Calculated properties

F at the [1-100](11-21) STGB in hcp Ru (tilt axis [1-100], boundary plane (11-21)), substituting for Ru on the boundary plane, one solute atom per 0.84 nm²
functional: r2SCAN
remark: this method missed its lab check
energy change on moving the solute from a substitutional site in bulk Ru to the segregation site: -0.91 eV